Ca3YAlTi3O12 (-111) surface (#1)
functional: r²SCAN
surface energy γ: 1.38 J m⁻²

V2WO8 (#8)
functional: r²SCAN
shear modulus: 49 GPa
modulus of elasticity in tension: 126 GPa

ZrRuF8 (Cccm)
functional: r2SCAN+rVV10
ΔHf: -2.98 eV atom⁻¹

BaAuGaO4 (P2/c)
functional: r²SCAN
mean atomic volume: 16.6 Å³ per atom

PtZrO4 (#14)
functional: r²SCAN
mean atomic volume: 12.0 Å³ per atom

MnIn (P4/mmm)
functional: r²SCAN
maximum magnetic moment on an individual atom: 3.84 Bohr magnetons
saturation magnetic polarisation Js: 0.00 T
abs((N_↑ − N_↓)/(N_↑ + N_↓)) at EF: 0.00 %
energy of the lowest non-ferromagnetic order relative to the ferromagnetic state: -76.6 meV per magnetic atom

AgZnAlO3 (#4)
functional: r²SCAN
ρ: 5.57 g/cm³
energy relative to competing phases: 78 meV per atom
E_coh: 4.66 eV atom⁻¹

Ba4Mn2TiSbO11 (#109)
functional: r²SCAN
maximum magnetic moment on an individual atom: 3.80 Bohr magnetons
saturation magnetic polarisation Js: 0.00 T
energy of the lowest non-ferromagnetic order relative to the ferromagnetic state: -12 meV per magnetic atom

TaSe (#166)
functional: vdW-DF-cx
net spin moment: 0.00 μB per atom

Au4MoO4 (#13)
functional: r²SCAN
mean atomic volume: 14.7 Å³ per atom

bismuth diselenide (#12)
functional: G0W0@r2SCAN (with r2SCAN's spin-orbit coupling added)
calculated smallest direct gap from G0W0 with spin-orbit coupling: 1.14 eV
calculated minimum direct gap minus fundamental gap from G0W0 with spin-orbit coupling: 0.02 eV

Zr3Se5 (P-1)
functional: r2SCAN+rVV10
ΔHf: -1.60 eV atom⁻¹